Computed values

| compound | symmetry | system | method | remark | direction-averaged hole mass m_h (harmonic mean) [m_0] |
|---|---|---|---|---|---|
| Te4Se5 | P1 | - | GGA-PBE | doubtful | 0.294 |
| antimony triselenide | Pnma | 2D form, layer count 1 | PBE+D3(BJ) | doubtful | 0.528 |
| In2HfSiO7 | Cm | - | GGA-PBE | doubtful | 2.803 |
| LaScNb2O8 | I-4 | - | GGA-PBE | doubtful | 1.786 |